DFT results

Within PET-OMat-S (machine-learned potential), orthorhombic TiIrNi$_2$Si$_8$ (Cmmm) is found to have a formation energy of -0.30 eV/atom.
Within PBEsol, rhombohedral ScNbCo$_2$Sn$_2$ (R3m) is found to have a formation energy of -0.33 eV/atom.
Within PBE+D3(BJ), trigonal TaMoS$_3$Te (P3m1) is found to have a formation energy of -0.80 eV/atom.
Within PBE+D4, a free-standing 2D crystal of Bi$_2$Te$_3$ is found to have a formation energy of -0.14 eV/atom.
Within rev-vdW-DF2, tetragonal LaRhGe$_3$ (I4mm) is found to have a formation energy of -0.72 eV/atom.
cubic MgGe$_2$TeO$_6$ (Fm-3m) was studied in SevenNet-l3i5 (machine-learned potential), where its formation energy equals -1.10 eV/atom.
Within PBEsol, rhombohedral PbSc$_2$SnO$_6$ (R32) is found to have a formation energy of -2.38 eV/atom.
Within PBEsol, Ta3W2C3Si2 (R3m) is found to have a formation energy of -0.29 eV/atom.
GeSc2Se2Te2 (Imm2) was studied in RPBE (remark: doubtful: it includes the strain energy of another functional's geometry), where its formation energy equals -0.94 eV/atom.
Within PBE, trigonal ordered Ta$_{0.5}$Nb$_{0.5}$C (P-3m1) is found to have a formation energy of -0.63 eV/atom.
monoclinic TiSiO$_4$ (C2) was studied in MACE-MPA-0 (machine-learned potential), where its formation energy equals -3.05 eV/atom.
Within PBE+U, La3Sb3V2O14 (P1) is found to have a formation energy of -2.73 eV/atom.